{"formula": "bilayer of ZrSSe (S-Zr-Se from the bottom) midway between AbC AcB and AbC BaC stacking", "case": "sites lettered from the bottom, anions in capitals", "xc": "r2SCAN+rVV10", "remark": "not checked against measurements", "energy referenced to the AbC AcB stacking order [meV per unit cell]": 11.20, "d_int (distance between the layers' facing atomic planes) [Å]": 3.211, "dipole potential step (upper vacuum relative to lower vacuum) [mV]": -131.5}
{"formula": "bilayer of HfSSe (Se-Hf-S from the bottom) on HfSe2 in AbC BaC stacking", "case": "sites lettered from the bottom, anions in capitals, strained to a common lattice", "xc": "HSE06-D3(BJ) on r2SCAN+rVV10 geometries", "remark": "not checked against measurements; sensitive to the layer spacing, which this method didn't relax", "energy referenced to the AbC AcB stacking order [meV per unit cell]": 2.15}
{"formula": "PtSSe(Se-Pt-S)/ZrS2 in AbC CbA stacking, PtSSe on top and its atoms listed from the bottom", "case": "sites lettered from the bottom, anions in capitals, strained to a common lattice", "xc": "r2SCAN+rVV10", "remark": "not checked against measurements", "energy referenced to the AbC AcB stacking order [meV per unit cell]": 76.40, "d_int (distance between the layers' facing atomic planes) [Å]": 3.664, "dipole potential step (upper vacuum relative to lower vacuum) [mV]": -537.3}
{"formula": "a bilayer of PtSSe (S-Pt-Se from the bottom) on PtSe2 midway between AbC AcB and AbC BaC stacking", "case": "sites lettered from the bottom, anions in capitals, strained to a common lattice", "xc": "r2SCAN+rVV10", "remark": "not checked against measurements", "energy referenced to the AbC AcB stacking order [meV per unit cell]": 20.63, "d_int (distance between the layers' facing atomic planes) [Å]": 3.037, "dipole potential step (upper vacuum relative to lower vacuum) [mV]": 539.8}
{"formula": "ZrSSe on SnS2 with the S plane at the interface (S-Zr-Se upward), midway between AbC AcB and AbC BaC stacking", "case": "sites lettered from the bottom, anions in capitals, strained to a common lattice", "xc": "DFT-LDA", "remark": "not checked against measurements", "energy referenced to the AbC AcB stacking order [meV per unit cell]": 2.39, "d_int (distance between the layers' facing atomic planes) [Å]": 2.934, "dipole potential step (upper vacuum relative to lower vacuum) [mV]": -62.2}
{"formula": "an antiparallel bilayer of CdI2-type ZnBr2 on ZrSe2 midway between AbC AcB and AbC BaC stacking", "case": "sites lettered from the bottom, anions in capitals, strained to a common lattice", "xc": "optB86b-vdW", "remark": "not checked against measurements; sensitive to the choice of valence shells", "energy referenced to the AbC AcB stacking order [meV per unit cell]": 18.07, "d_int (distance between the layers' facing atomic planes) [Å]": 3.271}
{"formula": "ZrSSe(S-Zr-Se)/HfSe2 in AbC CbA stacking, ZrSSe on top and its atoms listed from the bottom", "case": "sites lettered from the bottom, anions in capitals, strained to a common lattice", "xc": "r2SCAN+rVV10", "remark": "not checked against measurements", "energy referenced to the AbC AcB stacking order [meV per unit cell]": 63.36, "d_int (distance between the layers' facing atomic planes) [Å]": 3.645, "dipole potential step (upper vacuum relative to lower vacuum) [mV]": -112.3}
{"formula": "bilayer of ZrSSe (S-Zr-Se from the bottom) on ZrSe2 in AbC BaC stacking", "case": "sites lettered from the bottom, anions in capitals, strained to a common lattice", "xc": "optB86b-vdW", "remark": "not checked against measurements; sensitive to the choice of valence shells", "energy referenced to the AbC AcB stacking order [meV per unit cell]": -0.57, "d_int (distance between the layers' facing atomic planes) [Å]": 3.046}
{"formula": "an antiparallel bilayer of CdCl2 on ZrSe2 in AbC CbA stacking", "case": "sites lettered from the bottom, anions in capitals, strained to a common lattice", "xc": "DFT-LDA", "remark": "not checked against measurements", "energy referenced to the AbC AcB stacking order [meV per unit cell]": 55.89, "d_int (distance between the layers' facing atomic planes) [Å]": 3.544, "dipole potential step (upper vacuum relative to lower vacuum) [mV]": 109.6}
{"formula": "bilayer of BiTeI (I-Bi-Te from the bottom) on BiTeI (Te-Bi-I from the bottom) midway between AbC AcB and AbC BaC stacking", "case": "sites lettered from the bottom, anions in capitals", "xc": "RPA@PBEsol on r2SCAN+rVV10 geometries", "remark": "not checked against measurements; sensitive to the layer spacing, which this method didn't relax", "energy referenced to the AbC AcB stacking order [meV per unit cell]": 15.74}
{"formula": "bilayer of BiTeCl (Te-Bi-Cl from the bottom) in AbC BaC stacking", "case": "sites lettered from the bottom, anions in capitals", "xc": "r2SCAN+rVV10", "remark": "not checked against measurements", "energy referenced to the AbC AcB stacking order [meV per unit cell]": -9.10, "dipole potential step (upper vacuum relative to lower vacuum) [mV]": -1870.7, "net number of electrons transferred per unit area from the lower layer to the upper layer [×10¹² cm⁻²]": -2.91}
{"formula": "an antiparallel bilayer of MgCl2 on HfS2 midway between AbC AcB and AbC BaC stacking", "case": "sites lettered from the bottom, anions in capitals, strained to a common lattice", "xc": "rev-vdW-DF2", "remark": "not checked against measurements", "energy referenced to the AbC AcB stacking order [meV per unit cell]": 13.92, "d_int (distance between the layers' facing atomic planes) [Å]": 3.177, "dipole potential step (upper vacuum relative to lower vacuum) [mV]": 90.1}